substrate-free TiO2 film (tetragonal rutile, P42/mnm) with (101) orientation and 6 layers of cations, double-sided adsorption, 2 HCl per side per (2×1) cell of 50 Å² by r2SCAN on r2SCAN+rVV10 geometries (remark: not checked against measurements) -> surface energy per unit area (mean of both faces, relative to the crystal and free HCl at 0 K) 0.24 J/m², [E(slab + n HCl) − E(bare slab) − n E(HCl)]/n -1.554 eV
MoSi2 (112) [I4/mmm], outer planes as cut: Mo/Si/Si/Mo at depths of 0.0/0.6/1.3/2.0 Å, axes: 3.2 × 3.2 × 7.9 Å by RPBE//rev-vdW-DF2 (remark: not checked against measurements) -> surface energy per unit area (at mid-range chemical potentials) 2.80 J/m²
vacuum-separated HfO2 (110) slab containing 8 cation layers and constructed from the monoclinic structure (space group P21/c), 1 × (O → 2 F) per face per cell, cell area 38 Å² by one-shot HSE06 on r2SCAN+rVV10 orbitals and geometries (remark: not checked against measurements) -> surface energy per unit area (mean of both faces, relative to the crystal and free HF and H2O at 0 K) 0.34 J/m², E_rel w.r.t. bulk monoclinic P21/c, HF(g) and H2O(g) at 0 K 100.9 meV per cation, ΔE_rxn per O exchanged for 2 F (clean-slab reference, HF consumed, H2O formed, negative if favored) -2.776 eV, ionization energy shift with respect to the bare film (referenced to the bulk band edge, average of both faces) 2.28 eV
TiN (100) [Fm-3m], no reconstruction by PBEsol (remark: not checked against measurements) -> surface energy per unit area 1.51 J/m²
RuAl [Pm-3m], Al-ended (100) surface, no reconstruction by r2SCAN+rVV10 on rescaled PBEsol geometries (remark: not checked against measurements) -> surface energy per unit area (chemical potentials midway between the pure elements' limits) 1.53 J/m²
free-standing (100) slab of polar orthorhombic (Pca21) ZrO2 with 2 cation layers, bulk P along [001], 2 surface oxygen per face per 26 Å² cell replaced, each by 2 fluorine atoms by HSE06 on r2SCAN+rVV10 geometries (remark: not checked against measurements) -> surface energy per unit area (mean of both faces, relative to the crystal and free HF and H2O at 0 K) -1.11 J/m², E_rel w.r.t. bulk monoclinic P21/c, HF(g) and H2O(g) at 0 K -825.9 meV per cation, total energy of the corresponding bulk phase relative to the bulk m-phase (P21/c) 62.7 meV per cation, absolute electrostatic potential energy difference between the vacuum regions on either side of the slab 0.00 eV
vacuum-separated Hf0.5Zr0.5O2 (110) slab containing 8 cation layers and constructed from the monoclinic structure (space group P21/c), hafnium and zirconium occupying alternate planes, 1 H2O added to each face of the 38 Å² cell by one-shot HSE06 on r2SCAN+rVV10 orbitals and geometries (remark: the same calculation in r2SCAN+rVV10 missed its lab check) -> surface energy per unit area (mean of both faces, relative to the crystal and free H2O at 0 K) 0.71 J/m², [E(slab + n H2O) − E(bare slab) − n E(H2O)]/n -1.749 eV
Pt2Si [I4/mmm], (101) surface, outer planes as cut: Si/Pt/Pt/Si at depths of 0.0/0.8/2.5/3.3 Å, axes: 4.0 × 4.0 × 6.0 Å by r2SCAN+rVV10//rev-vdW-DF2 (remark: not checked against measurements) -> surface energy per unit area (at mid-range chemical potentials) 2.19 J/m²